Simulation summary

* ordered Ta0.8Nb0.2N (space group Cm), Ta-site vanadium (site 3 of 4), 1 in 12: HSE06 DOS near EF (about ±0.4 eV) 0.030 states/eV per atom
* La3Y3ScSe8 (space group R-3m), neutral Sc on the Se site (Sc_Se) (5-fold site), 30-atom cell: r2SCAN+SOC DOS near EF (about ±0.4 eV) 0.542 states/eV per atom
* SbP (space group P-1), neutral P interstitial, 36-atom cell: LDA DOS near EF (about ±0.4 eV) 0.249 states/eV per atom
* ScPdAuZn (space group F-43m), neutral Au on the Pd site (Au_Pd), 32-atom cell: v2-sregTM DOS near EF (about ±0.4 eV) 0.480 states/eV per atom
* NbSn2S3Se3 (space group P3m1), Se-site As (As_Se) (site 1 of 3), 1 in 12: vdW-DF2 DOS near EF (about ±0.4 eV) 0.341 states/eV per atom
* BaCu2P4 (space group Fddd), O substituting for P, 1 in 24: r²SCAN DOS near EF (about ±0.4 eV) 0.163 states/eV per atom
* Sc3ZrGe2C2 (space group P3m1): r²SCAN DOS near EF (about ±0.4 eV) 0.260 states/eV per atom
* ScMn4Al8 (space group C2/m): PBEsol DOS near EF (about ±0.4 eV) 0.670 states/eV per atom